Computed values

PBEsol predicts that a slab model of the (001) surface of MnSe (manganese(II) selenide) (thickness of about 8 Å, with substitution of the outermost Mn by Zn) has an E_vac − E_F of 4.53 eV.
PBE predicts that a slab model of the (001) surface of Ta2NbGe6 (approximately 14 Å in thickness, {0001}-oriented with respect to the parent hexagonal axes) has an E_vac − E_F of 4.37 eV.